formula; space group; system; theory; remark; result; expt.
Fe5Pt4Ni; P4/mmm; +0.75% uniaxial strain along [001]; GGA-PBEsol; -; "lattice constant a 2.653 Å; lattice constant c 18.44 Å; density 14.31 g/cm³; mean distance to the nearest neighbour 2.606 Å; shortest distance from Fe to its first shell of neighbours 2.498 Å; longest distance from Fe to its first shell of neighbours 2.667 Å"; -
UReB3; P6_3/mmc, No. 194; (0001) in-plane biaxial strain of +3.6%, no out-of-plane cell relaxation; SevenNet-l3i5 (machine-learned potential); without LO-TO splitting; top optical phonon 722 cm-1; -
HfTeHI; R3m; -; r2SCAN+D3(BJ); -; mean electron mass 0.65 m_e; -
YPd2Mg3; P6/mmm, No. 191; -; r²SCAN; -; energy of formation -0.55 eV/atom; -
NbCu2Al; P4/mmm, No. 123; -; RPA@r2SCAN; -; energy of formation -0.12 eV/atom; -
K2NaUI6; Fm-3m, No. 225; -; GGA-PBEsol; doubtful; mean electron mass 4.92 m_e; -
Ta2W3Mo2; R-3m, No. 166; -; HSE; -; "elastic constant C33 386.1 GPa; elastic constant C44 148.3 GPa; Poisson's ratio (Hill average) 0.307; longitudinal speed of sound in a polycrystal 5.286 km/s; transverse speed of sound in a polycrystal 2.792 km/s; elastic Debye temperature 367.3 K"; -
Hf4TiW; Amm2, No. 38; -; WC; doubtful: it includes the strain energy of another functional's geometry; energy of formation 0.10 eV/atom; -
hexagonal Al4SiC4; -; -; SevenNet-l3i5 (machine-learned potential); -; energy of formation -0.16 eV/atom; -
ScPt3Ge; P4mm; -; GGA-PBEsol; -; "elastic constant C33 237.1 GPa; elastic constant C44 23.99 GPa; Poisson's ratio (Hill average) 0.350; longitudinal speed of sound in a polycrystal 3.989 km/s; transverse speed of sound in a polycrystal 1.915 km/s; elastic Debye temperature 245.3 K"; -
LaYRe2CSi2; Cm; on the lattice of LaYFe2CSi2; GGA-PBEsol; -; density of states within about 0.2 eV of the Fermi level 0.497 states/eV per atom; -
ZrNi2Si5; I4/mmm, No. 139; -; GGA-PBEsol; -; density of states within about 0.2 eV of the Fermi level 0.607 states/eV per atom; -
Ba3ZnN2O; P4/mmm, No. 123; -; optB88-vdW; -; volume 22.3 Å³/atom; -
Al3B4N7; R3m; -; r²SCAN; -; "lattice constant a 2.810 Å; lattice constant c 48.25 Å; density 3.356 g/cm³; mean distance to the nearest neighbour 1.619 Å; shortest distance from B to its first shell of neighbours 1.520 Å; longest distance from B to its first shell of neighbours 1.708 Å"; -
InGaSb2; R-3m, No. 166; -; HSE06+D3(BJ); -; theoretical band gap 0.00 eV; Ga0.5In0.5Sb (alloy, F-43m): band gap 0.34 eV
KSn2As2; R-3m; -; PET-MAD-S 1.6 (machine-learned potential); without LO-TO splitting; top optical phonon 203 cm-1; -
MnCoNi14; Amm2; -1.2% uniaxial strain along [010]; PET-OMat-S (machine-learned potential); -; volume 10.9 Å³/atom; -
CoNi2Sn; P4/mmm, No. 123; -; TASK; -; theoretical band gap 0.00 eV; -
Pb3ZnSe2Te2; R-3m, No. 166; -; GGA-PBEsol; -; volume 27.9 Å³/atom; -
HfIrSn; P-62m, No. 189; -; LAK; -; density of states within about 0.2 eV of the Fermi level 0.190 states/eV per atom; -
CsSe3; P-1, No. 2; -; GGA-PBEsol; -; mean electron mass 0.93 m_e; -
SbSO; I4/mmm, No. 139; -; MS0; -; density of states within about 0.2 eV of the Fermi level 0.052 states/eV per atom; -
Ta4Nb3; P6/mmm, No. 191; -; HSE; -; "density of states within about 0.2 eV of the Fermi level 0.653 states/eV per atom; shear modulus (Hill average) 54.17 GPa; Young's modulus (Hill average) 148.9 GPa; elastic constant C11 269.1 GPa; elastic constant C12 165.9 GPa; elastic constant C13 145.2 GPa"; -
Pd2Ge; P4/nmm, No. 129; -; r²SCAN; -; "density of states within about 0.2 eV of the Fermi level 0.183 states/eV per atom; shear modulus (Hill average) 42.96 GPa; Young's modulus (Hill average) 118.3 GPa; energy relative to the P-62m structure 47.55 meV/atom; Poisson's ratio (Hill average) 0.377; longitudinal speed of sound in a polycrystal 4.626 km/s"; -
BaIrSn; P4/nmm, No. 129; -; PET-MAD-S 1.6 (machine-learned potential); -; energy of formation -0.52 eV/atom; -
Bi2In2Te3S3; Pm, No. 6; -; r2SCAN+D3(BJ); -; energy of formation -0.45 eV/atom; -
C4H12Br4CuN2; C2/c, No. 15; P = 9 GPa; DFT-LDA; -; net moment 0.04 μB/atom; -
Hf3ScGe4Sb4; Amm2, No. 38; -; GGA-PBEsol; -; volume 20.3 Å³/atom; -
Sr2OTe; P4/nmm, No. 129; P = 4 GPa; evGW0@r2SCAN; -; "onset of strong absorption (10 per μm) 4.393 eV; reflectance at 589 nm 14.14 %; refractive index at 589 nm 2.205; extinction coefficient at 589 nm 0.000; refractive index at 193 nm 2.448; extinction coefficient at 193 nm 1.347"; -
Co2Ni3Al3; Amm2, No. 38; -; BEEF-vdW; -; net moment 0.16 μB/atom; -
IrCo4Al2; R3m, No. 160; -; GGA-PBEsol; -; "density of states within about 0.2 eV of the Fermi level 0.977 states/eV per atom; spin polarisation near the Fermi level -38.79 %; largest spin moment on one atom 1.624 μB"; -
SbPbF7; P-1, No. 2; -; DD-RSH-CAM+SOC; -; theoretical smallest direct gap 7.913 eV; -